Computed values

DFT-r2SCAN predicts that a Ga atom (bonded to 4 O at 1.81 to 1.89 Å) (the lower in coupling of 2 such) in low-density a-InGaZnO$_4$ (ρ = 4.75 g/cm³) (defect-free, quenched sample 7) (remark: such values missed their lab check; a learned potential made the glass) has a NQCC C_Q for Ga-71 of -17.0 MHz and an EFG asymmetry parameter η of 0.41.